First-principles data

r2SCAN meta-GGA run on NbTe2, sheet finished: work function = 5.17 eV
DFT (PBEsol) run on TaSe2, sheet, on the lattice of VSe2 finished: work function = 4.86 eV
HSE06+D3(BJ) run on SnGeBi4Se8, ultrathin sheet, under an in-plane biaxial strain of +2% (remark: doubtful: the step to a band edge, which was taken from another method's bands, may not hold here) finished: work function = 5.93 eV
DFT (PBEsol) run on NbSe2, ultrathin sheet finished: work function = 5.58 eV
r2SCAN meta-GGA run on Ta3TiSe8, sheet finished: work function = 5.00 eV
r2SCAN meta-GGA run on Bi2Ga4Se6Te3, ultrathin sheet finished: work function = 5.58 eV
DFT (PBEsol) run on ZrMoS4, ultrathin sheet, under an in-plane biaxial strain of +1.2% finished: work function = 6.21 eV
r²SCAN+SOC run on TiSTe, sheet, +3% uniaxial strain along a shortest lattice vector (remark: doubtful) finished: work function = 5.02 eV